## zinc-blende AlP (space group F-43m), Ru on Al's site, charge +1
GGA-PBEsol results
ruthenium–phosphorus distance for the 4 closest phosphorus neighbors: 2.27 Å
Ru–P bond-stretching force constant (4 nearest P neighbours): 10.0 eV/Å²